Simulation summary

formula & space group & theory & calculated bandgap energy [eV] \\
\hline
K2CdGeS4 & C2 & DD-RSH-CAM & 4.23 \\